DFT results

rev-vdW-DF2//r2SCAN+rVV10 run on Ru(EtCp)2 adsorbed on bare monoclinic HfO2(001), adsorbed without dissociation, 0.95/nm² (remark: not checked against measurements; partly dissociated, with a bond stretched by over 18%; the surface is metastable, as it has a lower form; a bond of the surface opens) finished: E_slab+ads − E_slab − E_ads,free = -0.81 eV
r2SCAN+rVV10//rev-vdW-DF2 run on atomic I adsorbed on Ni-terminated δ-Ni₂Si(100) (axes b < a < c) precovered with 5.7 Cl per nm², slab cell with a surface area of 1.05 nm² (remark: the same calculation in rev-vdW-DF2 missed its lab check on clean surfaces) finished: chemisorption or physisorption energy (negative if bound) = -2.86 eV, adsorption energy penalty vs. the clean surface (positive = weaker binding) = 0.37 eV
optB88-vdW//rev-vdW-DF2 run on W(CH3)6 adsorbed on Si-terminated tetragonal WSi2(112) precovered with 7.2 H per nm², 1.24 nm² cell (remark: the same calculation in rev-vdW-DF2 missed its lab check on clean surfaces) finished: chemisorption or physisorption energy (negative if bound) = -0.82 eV, adsorption energy penalty vs. the clean surface (positive = weaker binding) = -0.09 eV
rev-vdW-DF2 run on Rh(C₂H₄)₂(C5H7O2) on O-precovered Rh(211) (7.9 O per nm²), 1.78 nm² cell, acac: acetylacetonate (remark: this method missed its lab check on clean surfaces; the surface itself rearranges) finished: chemisorption or physisorption energy (negative if bound) = -1.65 eV
rev-vdW-DF2 run on atomic Cl on the mixed Al/Ru-terminated RuAl(110) surface (remark: this method missed its lab check) finished: chemisorption or physisorption energy (negative if bound) = -3.70 eV, formation energy referenced to gas-phase HCl and H₂ = -1.42 eV
rev-vdW-DF2//r2SCAN+rVV10 run on SiH(NMe2)3 adsorbed on Si0.5Ge0.5(100)-(2×1), with one Cl on each dimer atom, adsorbed without dissociation, 0.82/nm² (remark: not checked against measurements; the gap nearly closes, so it's sensitive to the cell and method; one random arrangement of the alloy) finished: E_slab+ads − E_slab − E_ads,free = -0.47 eV
rev-vdW-DF2//r2SCAN+rVV10 run on CH₄ adsorption on fluorinated monoclinic ZrO₂(001), bridging F coverage 7.5 nm⁻², adsorbed without dissociation, 0.93/nm² (remark: not checked against measurements) finished: E_slab+ads − E_slab − E_ads,free = -0.20 eV
r2SCAN+rVV10//rev-vdW-DF2 run on adsorbed Si₂Cl₆ on the silicon-terminated (111) surface of C54-phase TiSi₂ already bearing 8.8 chlorine adatoms per square nanometer, slab cell with a surface area of 1.36 nm² (remark: the same calculation in rev-vdW-DF2 missed its lab check on clean surfaces; the surface itself rearranges; the layer rearranges into a lower form than its reference; the layer has a lower arrangement that the search missed; the search may have missed a lower arrangement of the layer; may include a further rebuilding of the surface) finished: chemisorption or physisorption energy (negative if bound) = -0.49 eV, adsorption energy penalty vs. the clean surface (positive = weaker binding) = 0.01 eV
r2SCAN+rVV10 run on HBr on AlN(101̄0) where each outermost Al holds one NH₂ and each outermost N holds one H, adsorbed without dissociation, 1.08/nm² (remark: not checked against measurements; at best metastable, as a reacted form is lower in r2SCAN+rVV10) finished: E_slab+ads − E_slab − E_ads,free = -0.24 eV
ωB97M-V//r2SCAN+rVV10 run on ZrCl₄ adsorbed at a fluorinated α-Al₂O₃(11̄02) surface carrying 8.2 singly coordinated and 8.2 bridging F atoms per nm², adsorbed without dissociation, 0.82/nm² (remark: not checked against measurements; partly dissociated, with a bond stretched by over 18%; the surface is metastable, as it has a lower form; a bond of the surface opens) finished: E_slab+ads − E_slab − E_ads,free = -1.98 eV
r2SCAN+rVV10 run on CH₄ adsorbed on fluorinated hexagonal La₂O₃(0001) with 15.0 F per nm², adsorbed without dissociation, 0.83/nm² (remark: not checked against measurements; one of several forms of this termination; the surface is metastable, as it has a lower form) finished: E_slab+ads − E_slab − E_ads,free = -0.23 eV
ωB97M-V//r2SCAN+rVV10 run on PH3 adsorbed on hydroxylated tetragonal SrTiO3(001), SrO-ended, with 3.3 OH that bridge two Sr and 3.3 lattice OH per nm², coverage 0.83 per nm², intact (remark: not checked against measurements; the real surface's reconstruction is left out; the surface is metastable, as it has a lower form) finished: E_slab+ads − E_slab − E_ads,free = -0.40 eV
rev-vdW-DF2 run on atomic I adsorbed on Si-terminated CoSi2(111) precovered with 9.0 Cl per nm², 1.12 nm² cell (remark: this method missed its lab check on clean surfaces; the surface itself rearranges; the layer rearranges into a higher form than its reference, and a lower one may exist; may include a further rebuilding of the surface) finished: chemisorption or physisorption energy (negative if bound) = -1.13 eV, adsorption energy penalty vs. the clean surface (positive = weaker binding) = 1.39 eV
RPBE-D3//r2SCAN+rVV10 run on SiH₂Cl₂ on the bare Si(111) (2×2) adatom–rest-atom surface, adsorbed without dissociation, 0.65/nm² (remark: the same calculation in r2SCAN+rVV10 missed its lab check; at best metastable, as a reacted form is lower in r2SCAN+rVV10) finished: E_slab+ads − E_slab − E_ads,free = -0.36 eV
RPBE//rev-vdW-DF2 run on Co(CH₂CHCH₂)(CO)₃_ad on the CoSi(100) facet terminated by both Co and Si in the presence of 20.5 preadsorbed cobalt atoms per nm², slab cell with a surface area of 1.56 nm² (remark: the same calculation in rev-vdW-DF2 missed its lab check on clean surfaces; may include the slab's own magnetism; an adsorbed state may be short-lived; it may split as it lands) finished: chemisorption or physisorption energy (negative if bound) = -1.43 eV
rev-vdW-DF2 run on 1,3-C6H8 on N(CH₃)₂-precovered Mo(110) (3.6 nm⁻²), 1.12 nm² cell, chd: 1,3-cyclohexadiene (remark: this method missed its lab check on clean surfaces; the layer rearranges into a higher form than its reference, and a lower one may exist) finished: chemisorption or physisorption energy (negative if bound) = -1.18 eV, adsorption energy penalty vs. the clean surface (positive = weaker binding) = 1.49 eV
optB88-vdW//rev-vdW-DF2 run on CH₃OH adsorbed on Ru(0001) with a precoverage of 2.9 CH₂CHCH₂ nm⁻², slab cell with a surface area of 1.02 nm² (remark: the same calculation in rev-vdW-DF2 missed its lab check on clean surfaces) finished: chemisorption or physisorption energy (negative if bound) = -0.64 eV
rev-vdW-DF2 run on HCHO adsorbed on Ir(111) precovered with 1.9 hfac per nm², 1.61 nm² cell, hfac: hexafluoroacetylacetonate (remark: this method missed its lab check on clean surfaces) finished: chemisorption or physisorption energy (negative if bound) = -1.05 eV
ωB97M-V//r2SCAN+rVV10 run on Ta(NtBu)(NEt2)3 adsorbed on bare wurtzite ZnO(10-10), coverage 0.54 per nm², intact (remark: not checked against measurements) finished: E_slab+ads − E_slab − E_ads,free = -3.35 eV
rev-vdW-DF2//r2SCAN+rVV10 run on AlMe2(OiPr) adsorbed on Ge(100)-(2×1), with one Cl on each dimer atom, adsorbed without dissociation, 0.78/nm² (remark: not checked against measurements; counts from the monomer, though the vapour can be largely dimers; at best metastable, as a reacted form is lower in r2SCAN+rVV10) finished: E_slab+ads − E_slab − E_ads,free = -0.43 eV
rev-vdW-DF2 run on pyridine adsorbed on Pt(111), with a quarter layer of O in fcc hollows (2×2), adsorbed without dissociation, 0.94/nm² (remark: not checked against measurements; at best metastable, as a reacted form is lower in r2SCAN+rVV10) finished: E_slab+ads − E_slab − E_ads,free = -1.26 eV
r2SCAN+rVV10 run on HBr on clean 4H-SiC(112̄0), adsorbed without dissociation, 0.93/nm² (remark: this method missed its lab check; at best metastable, as a reacted form is lower in r2SCAN+rVV10) finished: E_slab+ads − E_slab − E_ads,free = -0.61 eV
RPBE-D3//r2SCAN+rVV10 run on O3 adsorbed on fluorinated anatase TiO2(001), with 4.7 terminal F per nm², coverage 0.78 per nm², intact (remark: not checked against measurements; the real surface's reconstruction is left out) finished: E_slab+ads − E_slab − E_ads,free = -0.11 eV
optB88-vdW//rev-vdW-DF2 run on atomic Cl adsorbed on Al/Ir-terminated IrAl(110) precovered with 7.8 Cl per nm², 1.02 nm² cell (remark: the same calculation in rev-vdW-DF2 missed its lab check on clean surfaces; the layer rearranges into a higher form than its reference, and a lower one may exist) finished: chemisorption or physisorption energy (negative if bound) = -2.14 eV, adsorption energy penalty vs. the clean surface (positive = weaker binding) = 1.12 eV